Task: estimate the rMS-RPBEl result for selenium substituting for tellurium (Se_Te) (6-fold site) in rhombohedral Bi2Te3 (substituted fraction x = 1/21) (remark: doubtful: it includes the strain energy of another functional's geometry).
Answer: substitution energy -0.08 eV

Task: estimate the HSE06 result for lanthanum substituting for yttrium (La_Y) (8-fold site) in hexagonal Y5Ge3 (No. 193) (substituted fraction x = 1/20).
Answer: substitution energy 0.45 eV

Q: What does PBEsol give for As substituting for S (site 2 of 4) in Mg3Zn3S4Te2 (P3m1) (1 in 12)?
A: The calculated widest gap near the Fermi level is 0.239 eV and the calculated gap between filled and empty levels is 0.000 eV.

Task: estimate the HSE06 result for a (11-20) slab of rhombohedral Ag2Cu5 (No. 166) (slab thickness = 6.7 Å) (remark: doubtful: it includes the strain energy of another functional's geometry).
Answer: surface energy 1.10 J/m²

Task: estimate the MACE-MPA-0 (machine-learned potential) result for tetragonal MoCr4 (No. 87).
Answer: energy of formation 0.07 eV per atom

Task: estimate the r²SCAN result for tetragonal V5Al3 (No. 139).
Answer: volume 13.9 Å³ per atom

Task: estimate the PBEsol result for a neutral tin-on-antimony antisite (Sn_Sb) in monoclinic Sn2BiSbSe5 (No. 8) (36-site supercell, all Δμ = 0 relative to the elemental phases).
Answer: defect formation energy -0.42 eV

Q: What does r²SCAN give for sulfur substituting for tellurium (S_Te) (next to 2 Pb and 4 Sn) in monoclinic PbSnSeTe (No. 10) (12.5% S doping)?
A: The lattice constant a is 7.658 Å, the lattice constant b is 4.409 Å, the lattice constant c is 7.660 Å, the mean distance from the doped site to its 6 nearest neighbours is 3.052 Å and the change in volume per atom is -1.529 %.